First-principles data

compound	space group	system	method	remark	result
ScInGaN3	Cm, #8	-	LAK	doubtful	hole eff. mass (directional harmonic avg.) 0.611 m0
BaCaRuO4	I4mm, #107	(001) in-plane biaxial strain of -1%	CHGNet 0.3.0 (machine-learned potential)	-	strain energy Es 1.305 meV per atom; half-trace of the in-plane stress tensor (compression negative) -1.386 GPa
Zn3CTe	P3m1, #156	using the Zn3CSe cell parameters	DFT-PBEsol	-	mean NN distance 2.209 Å; average distance from the Te site to its 3 nearest neighbors 2.584 Å
Ge5Si	P-3m1, #164	-3% equibiaxial strain in (0001), other strain components zero	GFN1-xTB (tight binding)	without LO-TO splitting	highest optical phonon frequency at Γ 357 1/cm